Task: estimate the HSE06 hybrid DFT result for silicon replacing hafnium neighboring tin replacing hafnium (SiHf–SnHf) in monoclinic hafnium(IV) oxide (space group P2₁/c) (charge -1, spin 1/2, about C1 symmetry, nucleus: Hf with 7 O at 2.05 to 2.26 Å, 4.02 Å from the atom with the most spin) (remark: this charge is never the stable one).
Answer: spin density integrated over the atom's Voronoi cell 0.007 electrons, integrated p spin density inside the atomic PAW sphere 0.001 electrons and d-projected spin magnetization within the atom's PAW sphere 0.006 electrons

Task: estimate the r2SCAN molecular dynamics result for the recoil ejection of GaCl from the surface of initially bare GaAs(110), then modified (added Cl: 1.5 per nm²) (kick along the outward normal to the group GaCl as a whole, which has 3 Ga-As bonds to the surface and whose Ga lies 1.79 Å below the highest atom, 1.35 nm² cell at 0 K, one trajectory after a recoil of 5.022 eV).
Answer: change in GaCl height from 0 to 17.08 fs 0.510 Å, change in GaCl height from 0 to 36.2 fs 1.02 Å, change in GaCl height from 0 to 57.67 fs 1.51 Å, change in GaCl height from 0 to 87.1 fs 2.04 Å, change in GaCl height from 0 to 122.82 fs 2.51 Å and change in GaCl height from 0 to 185.34 fs 3.00 Å

Task: estimate the HSE06 hybrid DFT result for zinc replacing germanium (ZnGe) in tetragonal germanium(IV) oxide (charge -1, spin 1/2, about D2h symmetry, nucleus: O with 2 Ge at 1.80 Å and 1 Zn at 2.02 Å, 2.02 Å from the atom with the most spin, mean of 2 alike).
Answer: ¹⁷O principal hyperfine coupling constant (smallest in magnitude) 6.84 MHz, oxygen-17 hyperfine interaction tensor eigenvalue with the middle absolute value 7.11 MHz, ¹⁷O principal hyperfine coupling constant (largest in magnitude) 7.39 MHz and core spin-polarisation contribution to A_iso(¹⁷O) -0.21 MHz

Q: What does r2SCAN ΔSCF on r2SCAN+rVV10 geometries give for a surface Si atom (bonded to 4 O, and to N of the adsorbate; 1.5 Å below the adsorbate-free surface's top heavy atom) beside intact adsorbed (3-aminopropyl)triethoxysilane on dehydrated amorphous SiO₂ surface exposing strained silicon atoms and bearing 1.4 free OH groups per square nanometer (surface coverage 0.69 nm⁻²) (remark: its lab check passed, but had no case like this; one small patch, and a learned potential made the glass; the surface is metastable, as it has a lower form)?
A: The Si 2p3/2 binding energy (referenced to the vacuum level of the adsorbate-free surface, calibrated to one measured line) is 109.15 eV, the XPS chemical shift of Si 2p3/2 from the substrate component is 0.34 eV, the Si 2p3/2 BE shift from the substrate line (initial-state part only) is 0.68 eV and the screening component of the substrate-referenced silicon 2p3/2 binding-energy shift is -0.34 eV.

Task: estimate the r2SCAN on HSE06 geometries result for hafnium replacing lanthanum neighboring hydrogen in an interstitial position (Hf_La–Hᵢ) in A-type lanthanum sesquioxide (charge -1, spin 1/2, about Cs symmetry, nucleus: La with 7 O at 2.34 to 2.76 Å, 3.75 Å from the atom with the most spin) (remark: a lower, rearranged state exists; the cell is far too small for this state).
Answer: spin density integrated over the atom's Voronoi cell 0.084 electrons

Task: estimate the LAK on r2SCAN geometries result for a Zn atom (bonded to 4 O at 1.92 to 2.13 Å) in gallium zinc oxide (amorphous, 1 Ga per 5 Zn) (defect-free, melt-quenched sample 4) (remark: such values missed their lab check; a learned potential made the glass).
Answer: nuclear quadrupole coupling constant C_Q of ⁶⁷Zn 21.2 MHz

Q: What does DD-RSH-CAM give for W on Ge's site in Ge4Se3S (space group P-1) (an ordered alloy, on the 2i site with 1 S + 2 Se neighbours at a mean 2.53 Å)?
A: The PL band width W(300 K) for hole capture by the 0 state is 0.29 eV.

Task: estimate the RPBE on rescaled rev-vdW-DF2 geometries result for a single phosphorus atom substituted into the ruthenium lattice 0.3 Å beneath the (101̄1) face (remark: the same calculation in rev-vdW-DF2 missed its lab check on pure metals).
Answer: ΔE for host + PH₃(g) → host with P in place of one Ru + 3/2 H₂(g) + Ru(s) -1.17 eV and E_seg (vs. equivalent site 4.4 Å deep, negative when this site is preferred) -1.82 eV

Q: What does HSE06 ΔSCF on r2SCAN+rVV10 geometries give for a surface N atom (bonded to 3 Al, and to Si of the adsorbate; 0.1 Å above the adsorbate-free surface's top heavy atom) beside the adsorbed product of the step SiH3(NiPr2) → SiH3* + NiPr2* on AlN(101̄0) (clean surface) (surface coverage 1.08 nm⁻²) (remark: its lab check passed, but had no case like this; the product may have lower forms)?
A: The N 1s binding energy (referenced to the vacuum level of the adsorbate-free surface, calibrated to one measured line) is 402.17 eV and the XPS chemical shift of N 1s from the substrate component is 1.05 eV.

Q: What does r2SCAN+rVV10 give for the etch step (*Ge)(*GeH)2Ge• + Br2(g) → (*Ge)(*GeH)2GeBr + Br(g) (the dangling bond taking Br from Br2) on Ge(110) with a monolayer of H (one on each outermost Ge atom) (lateral cell size: 1.36 nm²) (remark: its k-points omit Γ, so the gap may be too wide)?
A: The HOMO level of the slab before the etch step (E_vac = 0) is -4.88 eV, the slab LUMO energy vs. vacuum before the reaction step is -4.07 eV, the highest occupied eigenvalue of the reacted slab, referenced to the vacuum level, with no gas-phase products present is -5.20 eV and the vacuum-referenced energy of the slab's lowest unoccupied state after reaction and desorption of any volatile product is -3.10 eV.

Task: estimate the HSE06 on r2SCAN geometries result for a Ga atom (bonded to 4 O; 3.13 Å from the defect) at an O vacancy (charge +2; the missing O was bonded to 2 In and 1 Ga; nearest metals In at 2.0 Å, Ga at 2.1 Å, In at 2.7 Å, Zn at 3.1 Å and Ga at 3.1 Å) in amorphous In-Ga-Zn-O (In:Ga:Zn = 4:1:1) (remark: such values missed their lab check; a learned potential made the glass).
Answer: C_Q (e²qQ/h) of ⁷¹Ga 12.7 MHz

Task: estimate the HSE06 on r2SCAN geometries result for an O atom (bonded to 3 Ga; 3.75 Å from the defect) at interstitial H (charge -1; as H on metal; nearest metals Ga at 1.5 Å, Ga at 2.4 Å, Ga at 3.1 Å, Ga at 3.2 Å and Ga at 3.3 Å) in Ga₂O₃ (amorphous) (remark: such values missed their lab check; a learned potential made the glass; usually not the lowest form at this charge).
Answer: ¹⁷O QCC (C_Q) 5.42 MHz

Task: estimate the r2SCAN meta-GGA result for boron in an interstitial position (Bᵢ) in Ni₂Si (dinickel silicide) (space group Pnma) (other low-energy B site, coordination shell 6 Ni + 3 Si, distance to nearest ideal Si position 1.30 Å).
Answer: nearest B–Ni separation 1.89 Å and nearest B–Si separation 1.96 Å

Q: What does rev-vdW-DF2 give for an ordered monolayer of the phosphonic acid C6H7O3P (R-PO(OH)2 → RPO3H* + H*, R = phenyl, H* on a surface anion) on bare (001)-oriented monoclinic ZrO₂ surface (Γ = 2.48 molecules nm⁻², 2/cell) (remark: this kind of calculation missed its lab check; protons moved, so the layer isn't quite the equation's product; includes a rearrangement of the surface)?
A: The molecular layer thickness, taken as the vertical distance from the uncoated surface's top atom to the layer's top atom, H not counted is 5.3 Å.

Q: What does ωB97M-V//ωB97X-D3(BJ) give for the gas-phase insertion MoCp2Cl2 + SiCl2 → Mo(SiCl3)Cp2Cl (remark: this method missed its lab check on activation energies; spin-contaminated)?
A: The activation enthalpy ΔH‡ at 298 K for the singlet pathway from isolated reactants is 9.0 kJ/mol.

Q: What does r2SCAN on HSE06 geometries give for lithium replacing gallium neighboring hydrogen in an interstitial position (Li_Ga–Hᵢ) in GaN (gallium mononitride) (charge +1, spin 1, about Cs symmetry, nucleus: N with 4 Ga at 1.94 to 1.96 Å, 3.0 Å from the atom with the most spin, mean of 2 alike)?
A: The C_Q(¹⁴N) is 0.37 MHz and the spin density integrated over the atom's Voronoi cell is 0.068 electrons.

Task: estimate the PBE0-D3(BJ)/SMD//B3LYP-D4 with no outer waters and a literature proton hydration energy result for the aqueous [Cu(C₅H₁₀NO₂S)(H₂O)₃]⁺/[Cu(C₅H₁₀NO₂S)(H₂O)₂] couple (one e⁻ consumed, H₂O released) (ligand, in any protonation state: L-methioninate) (remark: the same calculation in ωB97M-V/SMD missed its lab check; the method's mean absolute error on like measurements is 0.38 V).
Answer: standard reduction potential vs. SHE 0.14 V

Q: What does PBEsol on r2SCAN geometries give for Ir on P's site in MoP (space group P-6m2) (rich limits set by the pure elements or spontaneous vacancies, ignoring other compounds) (remark: not checked against measurements)?
A: The solution energy of Ir under Mo-rich conditions, relative to bulk Ir is 2.64 eV and the solution energy of Ir under P-rich conditions, relative to bulk Ir is 4.16 eV.

Q: What does HSE06 ΔSCF on r2SCAN geometries give for Mg on B's site next to N on B's site in h-BN (space group P63/mmc) (at the measured lattice, charge -1, atom: Mg with 4 N at 1.89 to 2.24 Å, part of the defect) (remark: such values missed their lab check, which had only other elements; the frozen core may make Mg's shifts 10 to 20% too large)?
A: The Mg 2p BE shift referenced to the magnesium-on-boron defect with charge -1 is 0.28 eV.

Q: What does r2SCAN+rVV10 give for a non-defective Ga-O bond near the Al₂O₃-on-Al₀.₂₅Ga₀.₇₅N(0001) interface (0.1 Å into the amorphous Al2O3 from interface 1, the Ga face, (0001), of Al0.25Ga0.75N against Al2O3, total charge 0, reaction: Ga-O + H2 → Ga-H + H-O) (remark: one path at one site in one model; not checked against measurements)?
A: The E_a (forward) is 1.02 eV, the backward barrier is 0.47 eV and the reaction energy, ΔE is 0.55 eV.

Task: estimate the r2SCAN+rVV10 result for an unsupported orthorhombic SnO₂(110) film (α-PbO₂ type, Pbcn, 2 cation layers) (hkl relative to a 4.7 Å × 5.7 Å × 5.2 Å cell, unpassivated) (remark: not checked against measurements).
Answer: distance between cation planes 1 and 2, counting inward from the surface (average of top and bottom faces) 3.580 Å

Task: estimate the r2SCAN meta-GGA result for GaP (F-43m) with Ge on 6.25% of the Ga sites (1.5×10²¹ cm⁻³) (periodic array of neutral dopants, at the undoped r2SCAN lattice, no spin-orbit coupling) (remark: the same calculation in HSE06 missed its lab check).
Answer: computed doped-minus-undoped band gap difference using the host-like band edges -0.110 eV

Task: estimate the LAK on r2SCAN geometries result for a Zn atom (bonded to 4 O at 1.90 to 2.05 Å) in amorphous In-Ga-Zn-O (In:Ga:Zn = 2:1:2) (defect-free, melt-quenched sample 7) (remark: such values missed their lab check; a learned potential made the glass; the sign means little, as η is near 1).
Answer: nuclear quadrupole coupling constant C_Q of ⁶⁷Zn -19.5 MHz

Q: What does r2SCAN meta-GGA give for iridium replacing silicon (IrSi) in TiSi₂ (titanium disilicide) (space group Cmcm) (energetically preferred site among the inequivalent ones)?
A: The Bader charge on Ir is -1.64 e, the Ir magnetic moment is 0 μB, the relaxation volume ΔV_rel is 2.6 Å³, the nearest Ir–Si separation is 2.47 Å and the nearest Ir–Ti separation is 2.64 Å.

Q: What does r2SCAN with HSE06 band edges + a polaron self-interaction correction give for Ca on Ti's site in tetragonal BaTiO3 (space group P4mm) (in the growth that favours it most, with chemical potentials relative to the elements of -5.31 eV for Ca and -8.88 eV for Ti) (remark: the perfect host is probably unstable at 0 K; not checked against measurements)?
A: The energy of formation for net charge -1 with the electron chemical potential at the VBM is 2.92 eV.

Q: What does HSE06+D3(BJ)//r2SCAN+rVV10 give for a 6-atom Au cluster on the β-Si₃N₄(101̄0) surface terminated by 4.5 NH₂ and 4.5 NH per nm² (most favorable adsorption geometry found, cluster unreacted with the surface) (remark: the same calculation in r2SCAN+rVV10 missed its lab check; may include a change of the surface itself)?
A: The energy gain per atom on clustering of isolated adatoms (positive if clustering is favorable) is 1.38 eV.

Task: estimate the HSE06 hybrid DFT result for nitrogen replacing carbon neighboring nitrogen in an interstitial position (N_C–Nᵢ) in 4H-carborundum (C(k) site, total magnetization 0 μ_B (q = +2) and 1 μ_B (q = +1)) (remark: the pair isn't bound at some charges; such values missed their lab check).
Answer: Franck–Condon relaxation energy in charge state +2 after a vertical transition from charge state +1 0.48 eV, Huang–Rhys factor in charge state +2, starting from the geometry of charge state +1 6.5, energy of the effective phonon mode at charge +2, 1D configuration coordinate for the +2/+1 transition 67 meV, Franck–Condon relaxation energy in charge state +1 after a vertical transition from charge state +2 0.51 eV, Huang–Rhys factor in charge state +1, starting from the geometry of charge state +2 6.6 and energy of the effective phonon mode at charge +1, 1D configuration coordinate for the +2/+1 transition 72 meV

Task: estimate the HSE06 hybrid DFT result for cadmium replacing aluminum (CdAl) in InAlP₂ (space group P4̄m2) (remark: not checked against measurements).
Answer: max. stable charge state q 0.00 e and lowest thermodynamically stable charge state -1 e

Q: What does HSE06 on r2SCAN geometries give for an O atom (neighbours In at 2.03 Å (which has 5 O), In at 2.04 Å (5 O), In at 2.16 Å (6 O); 3.88 Å from the defect) at an O vacancy (charge 0; the missing O was bonded to 1 In and 2 Ga; nearest metals In at 1.4 Å, Ga at 1.8 Å, Ga at 2.3 Å, In at 3.5 Å and In at 3.5 Å) in amorphous In-Ga-Zn-O (In:Ga:Zn = 3:1:1) (remark: such values missed their lab check; a learned potential made the glass; it may ionize in a larger cell)?
A: The ¹⁷O QCC (C_Q) is 6.11 MHz and the EFG asymmetry parameter η is 0.09.

Task: estimate the r2SCAN meta-GGA result for bulk InSb (F-43m) in which 1.56% of the indium sites are occupied by zinc (impurity density 2.3×10²⁰ cm⁻³) (periodic dopant array, charge state q = 0, cell fixed to the undoped r2SCAN+rVV10 lattice, no SOC) (remark: not checked against measurements).
Answer: Fermi level position below the VBM in a rigid-band model of the undoped host with the same number of holes 0.128 eV and rigid-band density of states at the Fermi level of the undoped host at the same hole concentration 2.7e+21 per eV per cm³

Task: estimate the HISS + transition-state theory with r2SCAN prefactors result for a-In-Ga-Zn-O (In:Ga:Zn = 2:3:1) containing an H_i defect (site-averaged) (remark: a learned potential made the glass; not checked against measurements; in r2SCAN it would probably ionise first at some sites).
Answer: lg(k/s⁻¹) for the lowest-barrier H jump from metal to metal at 100 °C in charge state -1 -0.1

Q: What does harmonic transition-state theory on rev-vdW-DF2 give for the reaction Co(acac)2* → Co(CH3C(O)CHC(CH2)O)(acac)* + H* on Si-terminated CoSi2(111) precovered with 2.7 N(CH3)2 per nm² (1.49 nm² cell, acac: acetylacetonate) (remark: this method missed its lab check on clean surfaces' barriers; may be too fast, as any rise to the separated fragments isn't counted)?
A: The log10 k_f(200 °C) in s⁻¹ is 4.6, the log10 k_f(300 °C) in s⁻¹ is 5.9, the log10 k_f(400 °C) in s⁻¹ is 6.8 and the log10 of the reactive sticking coefficient at 300 °C, neglecting site blocking by the layer is -0.2.